Simulation summary

Q: What does anisotropic Eliashberg theory in r2SCAN give for Sm4RhIn [F-43m]?
A: The anisotropic Eliashberg Tc (r2SCAN) is 0.4 K.